First-principles data

r2SCAN+rVV10 predicts that Ho5Sb3 [P6_3/mcm] has a states at the Fermi level of 0.67 per eV per atom.
DFT-r2SCAN predicts that Ga2Ir2Ca3 [Pbcm] has a states at the Fermi level of 0.38 per eV per atom.
DFT-r2SCAN gives V5P3 [P6_3/mcm] a states at the Fermi level of 0.78 per eV per atom.
DFT-r2SCAN gives SnCuPr [P6_3/mmc] a states at the Fermi level of 0.25 per eV per atom.